Computed values

orthorhombic Se₅V [Cmcm, no. 63], no spin by r²SCAN-L (remark: doubtful: it includes the strain energy of another functional's geometry) => total energy referenced to the ferromagnetically initialised calculation 320.8 meV per V atom
Ge2H12Al2N2 [P21/c] by rSCAN => hole eff. mass (directional harmonic avg.) 1.493 m₀
cubic GaNiPdRh [F-43m, no. 216], +2% biaxial strain in the (001) plane by TM => average DOS within approximately ±0.2 eV of the Fermi level 0.944 states/eV per atom, mean carrier speed at the Fermi energy 1.919 10⁵ m/s, spin polarization ratio near the Fermi energy -74.45 %, highest spin moment of any atom 0.717 μ_B
orthorhombic Cd₃MgSe₃Te [Pmm2, no. 25], +1% biaxial strain in the (001) plane, other dimensions held by PET-OMAD-S (machine-learned potential) => E_strain 1.994 meV atom⁻¹, ⟨σ∥⟩ (tension positive) 1.357 GPa
tetragonal Rh₈V [I4/mmm, no. 139], at 9 GPa by LDA => average DOS within approximately ±0.2 eV of the Fermi level 1.058 states/eV per atom
monoclinic LaNa₂SSbTe₃ [Pm, no. 6] by HSE06 => atomic volume 31.4 Å^3/atom
PbRu2S6 [P-31m] by PBEsol => ΔEf -0.36 eV/atom
tetragonal Al₃Co₃Ni₂Ti₂ [P4mm, no. 99], at 2 GPa by r2SCAN => magnetization M 0.30 μB per atom
trigonal AgF₆Ru [P-31c, no. 163] by HSE06 => atomic volume 17.5 Å^3/atom
tetragonal BeCdO₄Si [I-4, no. 82] by evGW0@r²SCAN => calculated VBM–CBM gap 5.78 eV
tetragonal Cl₂I₂K₂Mg [I4/mmm, no. 139], at 0.5 GPa by optB88-vdW => calculated VBM–CBM gap 3.62 eV
hexagonal AsF₃ [P6₃/mmc, no. 194] by HSE03 => effective mass of electrons 1.30 m₀
orthorhombic C₂HI₅ [Pnma, no. 62], at 1.5 GPa by r²SCAN+rVV10+SOC => atomic volume 28.4 Å^3/atom
rhombohedral As₂SSe₂ [R-3m, no. 166], -1.2% uniaxial strain along [11-20] by rev-vdW-DF2 => atomic volume 22.1 Å^3/atom
tetragonal Ir₃Mn₂Zn [P4/mmm, no. 123], on the lattice of W2Ir3Zn by PBEsol => reflectance at 589 nm 64.70 %, n(589 nm) 3.240, optical extinction coefficient at a wavelength of 589 nm 4.329, n(193 nm) 1.331, optical extinction coefficient at a wavelength of 193 nm 2.119
monoclinic C₁₈H₈N₄O₂ [C2/m, no. 12], at 1 GPa by SG4 (remark: doubtful) => effective mass of electrons 1.49 m₀